DFT-r2SCAN run on W2V4Ti (space group P1) finished: nearest-neighbour bond length d(V–W) = 2.62 Å, nearest-neighbour bond length d(Ti–V) = 2.63 Å, nearest-neighbour V–V distance = 2.63 Å
r2SCAN+rVV10 run on PaK2RbI8 (space group P2/m) finished: nearest-neighbour bond length d(Pa–I) = 2.94 Å, nearest-neighbour bond length d(K–I) = 3.34 Å, nearest-neighbour bond length d(Rb–I) = 3.63 Å
DFT-r2SCAN run on Hf2Pd3Au (space group P4mm) finished: nearest-neighbour bond length d(Hf–Pd) = 2.78 Å, nearest-neighbour Pd–Pd distance = 2.80 Å, nearest-neighbour bond length d(Pd–Au) = 2.83 Å
r2SCAN+rVV10 run on Y5As4Te (space group Immm) finished: nearest-neighbour bond length d(Y–As) = 2.82 Å, nearest-neighbour bond length d(Y–Te) = 2.94 Å
r2SCAN+rVV10 run on Tl2MnSiS4 (space group C2/c) finished: nearest-neighbour bond length d(Si–S) = 2.13 Å, nearest-neighbour bond length d(Mn–S) = 2.41 Å, nearest-neighbour bond length d(Tl–S) = 3.14 Å
DFT-r2SCAN run on Mg4Ca3Ge4 (space group Immm) finished: nearest-neighbour Ge–Ge distance = 2.65 Å, nearest-neighbour bond length d(Mg–Ge) = 2.71 Å, nearest-neighbour bond length d(Ca–Ge) = 3.11 Å
DFT-r2SCAN run on Sn3InPt12 (space group P4/mmm) finished: nearest-neighbour bond length d(Pt–Sn) = 2.81 Å, nearest-neighbour Pt–Pt distance = 2.83 Å, nearest-neighbour bond length d(Pt–In) = 2.84 Å
r2SCAN+rVV10 run on TlLi2Na3I6 (space group C2/m) finished: nearest-neighbour bond length d(Li–I) = 2.96 Å, nearest-neighbour bond length d(Na–I) = 3.07 Å, nearest-neighbour bond length d(Tl–I) = 3.35 Å
DFT-r2SCAN run on AgCaF4 (space group I4_1/a) finished: nearest-neighbour bond length d(Ag–F) = 2.09 Å, nearest-neighbour bond length d(Ca–F) = 2.30 Å
DFT-r2SCAN run on Al4Pt3RuLa2 (space group P-4m2) finished: nearest-neighbour bond length d(Pt–Al) = 2.49 Å, nearest-neighbour bond length d(Ru–Al) = 2.49 Å, nearest-neighbour bond length d(La–Ru) = 3.27 Å
r2SCAN+rVV10 run on OsNaH2Cl8 (space group C2/m) finished: nearest-neighbour bond length d(H–Cl) = 1.30 Å, nearest-neighbour bond length d(Os–Cl) = 2.30 Å, nearest-neighbour bond length d(Na–Cl) = 2.75 Å
r2SCAN+rVV10 run on AuAgF4 (space group C2/c) finished: nearest-neighbour bond length d(Au–F) = 1.94 Å, nearest-neighbour bond length d(Ag–F) = 2.47 Å